Simulation summary

β-germanium nitride, uniaxial strain ∥ [0001]: +2%, transverse dimensions constant by GGA-PBE → avg. NN distance r_NN 1.861 Å, shortest bond length from N to its first coordination sphere 1.856 Å, first-shell N bond distance (max.) 1.874 Å
Na₃Sb (sodium antimonide) [P6₃/mmc, No. 194], at the lattice parameters of Na₃As by GGA-PBEsol → avg. NN distance r_NN 2.949 Å, Sb-site bond length averaged over the 11 nearest neighbours 3.125 Å
FeSbS4 [Cm], +2.25% shear strain between [010] and [001] by PBE+D3(BJ) → avg. NN distance r_NN 2.449 Å, shortest bond length from Fe to its first coordination sphere 2.304 Å, first-shell Fe bond distance (max.) 2.329 Å
BeCo3O4 [P3m1], on the lattice of BeMg3O4 by GGA-PBEsol → avg. NN distance r_NN 1.844 Å, Co-site bond length averaged over the 4 nearest neighbours 1.944 Å